Simulation summary

tetragonal CsMg₄SbP₂ [#123] by DFT-r2SCAN (remark: doubtful: two programs disagree under PBEsol) → hole effective mass (harmonic mean over directions) 1.596 m₀